Computed values

compound & space group & functional & hole mass (along a) [m_e] & hole mass (along b) [m_e] \\
\hline
MnCaLiCl$_{5}$ & C2/c, No. 15 & r²SCAN+U+rVV10 & 5.2 & 6.0 \\